## an isolated pair of neutral Ne and Mn atoms, lowest electronic state found
scalar-relativistic r²SCAN results
highest occupied one-electron energy level at an internuclear separation of 0.9 Å: -4.27 eV
highest occupied one-electron energy level at an internuclear separation of 1 Å: -4.16 eV
highest occupied one-electron energy level at an internuclear separation of 1.1 Å: -3.43 eV
highest occupied one-electron energy level at an internuclear separation of 1.2 Å: -3.01 eV
highest occupied one-electron energy level at an internuclear separation of 1.3 Å: -2.74 eV
highest occupied one-electron energy level at an internuclear separation of 1.4 Å: -3.82 eV

## two-atom system of uncharged K and Ta in free space, lowest electronic state found
scalar-relativistic r²SCAN results
highest occupied one-electron energy level at an internuclear separation of 0.3 Å: -4.70 eV
highest occupied one-electron energy level at an internuclear separation of 0.35 Å: -4.49 eV
highest occupied one-electron energy level at an internuclear separation of 0.4 Å: -5.35 eV
highest occupied one-electron energy level at an internuclear separation of 0.45 Å: -5.18 eV
highest occupied one-electron energy level at an internuclear separation of 0.5 Å: -5.20 eV
highest occupied one-electron energy level at an internuclear separation of 0.6 Å: -4.83 eV

## two-atom system of uncharged S and Kr in free space, lowest electronic state found
scalar-relativistic r²SCAN results
highest occupied one-electron energy level at an internuclear separation of 0.2 Å: -3.34 eV
highest occupied one-electron energy level at an internuclear separation of 0.25 Å: -4.39 eV
highest occupied one-electron energy level at an internuclear separation of 0.3 Å: -5.91 eV
highest occupied one-electron energy level at an internuclear separation of 0.35 Å: -4.57 eV
highest occupied one-electron energy level at an internuclear separation of 0.4 Å: -3.75 eV
highest occupied one-electron energy level at an internuclear separation of 0.45 Å: -2.98 eV

## two-atom system of uncharged Y and Tl in free space, lowest electronic state found
scalar-relativistic r²SCAN results
highest occupied one-electron energy level at an internuclear separation of 0.8 Å: -4.07 eV
highest occupied one-electron energy level at an internuclear separation of 0.9 Å: -3.97 eV
highest occupied one-electron energy level at an internuclear separation of 1 Å: -3.93 eV
highest occupied one-electron energy level at an internuclear separation of 1.1 Å: -3.86 eV
highest occupied one-electron energy level at an internuclear separation of 1.2 Å: -3.55 eV
highest occupied one-electron energy level at an internuclear separation of 1.3 Å: -3.56 eV

## two-atom system of uncharged Ne and Cd in free space, lowest electronic state found
scalar-relativistic r²SCAN results
highest occupied one-electron energy level at an internuclear separation of 1.1 Å: -2.88 eV
highest occupied one-electron energy level at an internuclear separation of 1.2 Å: -3.37 eV
highest occupied one-electron energy level at an internuclear separation of 1.3 Å: -3.80 eV
highest occupied one-electron energy level at an internuclear separation of 1.4 Å: -4.13 eV
highest occupied one-electron energy level at an internuclear separation of 1.5 Å: -4.39 eV
highest occupied one-electron energy level at an internuclear separation of 1.6 Å: -4.60 eV

## two-atom system of uncharged Ag and Sb in free space, lowest electronic state found
scalar-relativistic r²SCAN results
highest occupied one-electron energy level at an internuclear separation of 0.8 Å: -6.22 eV
highest occupied one-electron energy level at an internuclear separation of 0.9 Å: -6.27 eV
highest occupied one-electron energy level at an internuclear separation of 1 Å: -6.77 eV
highest occupied one-electron energy level at an internuclear separation of 1.1 Å: -5.71 eV
highest occupied one-electron energy level at an internuclear separation of 1.2 Å: -5.21 eV
highest occupied one-electron energy level at an internuclear separation of 1.3 Å: -4.87 eV

## two-atom system of uncharged Mn and Mo in free space, lowest electronic state found
scalar-relativistic r²SCAN results
highest occupied one-electron energy level at an internuclear separation of 1.2 Å: -3.32 eV
highest occupied one-electron energy level at an internuclear separation of 1.3 Å: -2.45 eV
highest occupied one-electron energy level at an internuclear separation of 1.4 Å: -2.79 eV
highest occupied one-electron energy level at an internuclear separation of 1.5 Å: -3.03 eV
highest occupied one-electron energy level at an internuclear separation of 1.6 Å: -3.17 eV
highest occupied one-electron energy level at an internuclear separation of 1.8 Å: -2.96 eV

## an isolated pair of neutral Si and Mn atoms, lowest electronic state found
scalar-relativistic r²SCAN results
highest occupied one-electron energy level at an internuclear separation of 0.15 Å: -4.14 eV
highest occupied one-electron energy level at an internuclear separation of 0.2 Å: -3.95 eV
highest occupied one-electron energy level at an internuclear separation of 0.25 Å: -3.40 eV
highest occupied one-electron energy level at an internuclear separation of 0.3 Å: -5.80 eV
highest occupied one-electron energy level at an internuclear separation of 0.35 Å: -5.60 eV
highest occupied one-electron energy level at an internuclear separation of 0.4 Å: -5.45 eV

## two-atom system of uncharged S and Mn in free space, lowest electronic state found
scalar-relativistic r²SCAN results
highest occupied one-electron energy level at an internuclear separation of 0.5 Å: -3.64 eV
highest occupied one-electron energy level at an internuclear separation of 0.6 Å: -4.81 eV
highest occupied one-electron energy level at an internuclear separation of 0.7 Å: -4.92 eV
highest occupied one-electron energy level at an internuclear separation of 0.8 Å: -5.20 eV
highest occupied one-electron energy level at an internuclear separation of 0.9 Å: -4.01 eV
highest occupied one-electron energy level at an internuclear separation of 1 Å: -4.39 eV

## two-atom system of uncharged Cl and Kr in free space, lowest electronic state found
scalar-relativistic r²SCAN results
highest occupied one-electron energy level at an internuclear separation of 0.5 Å: -4.26 eV
highest occupied one-electron energy level at an internuclear separation of 0.6 Å: -3.49 eV
highest occupied one-electron energy level at an internuclear separation of 0.7 Å: -3.33 eV
highest occupied one-electron energy level at an internuclear separation of 0.8 Å: -3.97 eV
highest occupied one-electron energy level at an internuclear separation of 0.9 Å: -2.52 eV
highest occupied one-electron energy level at an internuclear separation of 1 Å: -1.47 eV

## two-atom system of uncharged He and Cd in free space, lowest electronic state found
scalar-relativistic r²SCAN results
highest occupied one-electron energy level at an internuclear separation of 2.2 Å: -5.45 eV
highest occupied one-electron energy level at an internuclear separation of 2.4 Å: -5.57 eV
highest occupied one-electron energy level at an internuclear separation of 2.6 Å: -5.65 eV
highest occupied one-electron energy level at an internuclear separation of 2.8 Å: -5.71 eV
highest occupied one-electron energy level at an internuclear separation of 3 Å: -5.76 eV
highest occupied one-electron energy level at an internuclear separation of 3.25 Å: -5.79 eV

## two-atom system of uncharged Y and Ru in free space, lowest electronic state found
scalar-relativistic r²SCAN results
highest occupied one-electron energy level at an internuclear separation of 0.7 Å: -2.16 eV
highest occupied one-electron energy level at an internuclear separation of 0.8 Å: -2.44 eV
highest occupied one-electron energy level at an internuclear separation of 0.9 Å: -2.71 eV
highest occupied one-electron energy level at an internuclear separation of 1 Å: -2.79 eV
highest occupied one-electron energy level at an internuclear separation of 1.1 Å: -2.79 eV
highest occupied one-electron energy level at an internuclear separation of 1.2 Å: -2.78 eV

## two-atom system of uncharged Li and Ba in free space, lowest electronic state found
scalar-relativistic r²SCAN results
highest occupied one-electron energy level at an internuclear separation of 0.1 Å: -2.08 eV
highest occupied one-electron energy level at an internuclear separation of 0.125 Å: -2.00 eV
highest occupied one-electron energy level at an internuclear separation of 0.15 Å: -2.47 eV
highest occupied one-electron energy level at an internuclear separation of 0.2 Å: -2.57 eV
highest occupied one-electron energy level at an internuclear separation of 0.25 Å: -2.57 eV
highest occupied one-electron energy level at an internuclear separation of 0.3 Å: -2.63 eV

## an isolated pair of neutral Kr and Tc atoms, lowest electronic state found
scalar-relativistic r²SCAN results
highest occupied one-electron energy level at an internuclear separation of 2.2 Å: -3.78 eV
highest occupied one-electron energy level at an internuclear separation of 2.4 Å: -3.61 eV
highest occupied one-electron energy level at an internuclear separation of 2.6 Å: -3.47 eV
highest occupied one-electron energy level at an internuclear separation of 2.8 Å: -3.42 eV
highest occupied one-electron energy level at an internuclear separation of 3 Å: -3.42 eV

## two-atom system of uncharged C and Zn in free space, lowest electronic state found
scalar-relativistic r²SCAN results
highest occupied one-electron energy level at an internuclear separation of 1.5 Å: -6.12 eV
highest occupied one-electron energy level at an internuclear separation of 1.6 Å: -6.19 eV
highest occupied one-electron energy level at an internuclear separation of 1.8 Å: -5.96 eV

## two-atom system of uncharged V and I in free space, lowest electronic state found
scalar-relativistic r²SCAN results
highest occupied one-electron energy level at an internuclear separation of 0.3 Å: -5.95 eV
highest occupied one-electron energy level at an internuclear separation of 0.35 Å: -5.24 eV
highest occupied one-electron energy level at an internuclear separation of 0.4 Å: -5.54 eV
highest occupied one-electron energy level at an internuclear separation of 0.45 Å: -5.60 eV
highest occupied one-electron energy level at an internuclear separation of 0.5 Å: -4.91 eV
highest occupied one-electron energy level at an internuclear separation of 0.6 Å: -4.18 eV